DFT results

PuAs [Pm-3m] by DFT (r2SCAN) → reflectivity at 450 nm 32 %, reflectivity at 550 nm 45 %, reflectivity at 633 nm 51 %, reflectivity at 650 nm 51 %
CaPd4Pt2 [I4/mmm] by DFT (r2SCAN) → reflectivity at 450 nm 53 %, reflectivity at 550 nm 56 %, reflectivity at 633 nm 61 %, reflectivity at 650 nm 62 %
Ti2ZnGa3 [Cmmm] by DFT (r2SCAN) → reflectivity at 450 nm 50 %, reflectivity at 550 nm 49 %, reflectivity at 633 nm 50 %, reflectivity at 650 nm 50 %
BaRh4Sn6 [I-42m] by DFT (r2SCAN) → reflectivity at 450 nm 51 %, reflectivity at 550 nm 53 %, reflectivity at 633 nm 52 %, reflectivity at 650 nm 52 %
EuZn2As2 [P-3m1] by DFT (r2SCAN) → reflectivity at 450 nm 40 %, reflectivity at 550 nm 39 %, reflectivity at 633 nm 35 %, reflectivity at 650 nm 35 %
Pt5HgP [P4/mmm] by DFT (r2SCAN) → reflectivity at 450 nm 57 %, reflectivity at 550 nm 64 %, reflectivity at 633 nm 62 %, reflectivity at 650 nm 61 %
Mg2Ag5In3 [C2/m] by DFT (r2SCAN) → reflectivity at 450 nm 77 %, reflectivity at 550 nm 76 %, reflectivity at 633 nm 73 %, reflectivity at 650 nm 73 %
TiTa3Al2C2 [P3m1] by DFT (r2SCAN) → reflectivity at 450 nm 43 %, reflectivity at 550 nm 42 %, reflectivity at 633 nm 50 %, reflectivity at 650 nm 52 %
Ni12B5As [Immm] by DFT (r2SCAN) → reflectivity at 450 nm 52 %, reflectivity at 550 nm 58 %, reflectivity at 633 nm 59 %, reflectivity at 650 nm 60 %
HfTaN [P4/nmm] by DFT (r2SCAN) → reflectivity at 450 nm 35 %, reflectivity at 550 nm 53 %, reflectivity at 633 nm 58 %, reflectivity at 650 nm 59 %
IrSnP [P2_1/c] by DFT (r2SCAN) → reflectivity at 450 nm 40 %, reflectivity at 550 nm 36 %, reflectivity at 633 nm 37 %, reflectivity at 650 nm 39 %
SrAgAs [I4_1md] by r2SCAN+rVV10 → reflectivity at 450 nm 44 %, reflectivity at 550 nm 47 %, reflectivity at 633 nm 43 %, reflectivity at 650 nm 42 %
Pd7ZnSb2As2 [I4/mmm] by DFT (r2SCAN) → reflectivity at 450 nm 61 %, reflectivity at 550 nm 65 %, reflectivity at 633 nm 68 %, reflectivity at 650 nm 69 %
ScGaSi [C2/m] by DFT (r2SCAN) → reflectivity at 450 nm 53 %, reflectivity at 550 nm 55 %, reflectivity at 633 nm 56 %, reflectivity at 650 nm 57 %
LaAuIn3 [I4mm] by DFT (r2SCAN) → reflectivity at 450 nm 58 %, reflectivity at 550 nm 58 %, reflectivity at 633 nm 60 %, reflectivity at 650 nm 61 %
YPtGe2 [Cmcm] by DFT (r2SCAN) → reflectivity at 450 nm 50 %, reflectivity at 550 nm 49 %, reflectivity at 633 nm 51 %, reflectivity at 650 nm 52 %